compound; system; theory; remark; result
gas-phase reaction [AlCl2Br]2 → 2 AlCl2Br; -; ωB97M-V//PBE0-D3(BJ); -; "reaction enthalpy for dissociation at 298 K 126.9 kJ/mol; Gibbs free energy of reaction at 298 K and 1 bar 72 kJ/mol; Gibbs free energy of reaction at 500 K and 1 bar 32 kJ/mol; Gibbs free energy of reaction at 700 K and 1 bar -8 kJ/mol"
atomic nitrogen on the bare Cu(100) surface; coverage 0.99 per nm²; rev-vdW-DF2; the same calculation in r2SCAN+rVV10 missed its lab check; "E_ads (negative for stable adsorption) -4.71 eV; adsorption energy using one-half the total energy of free N2 as the zero 0.45 eV"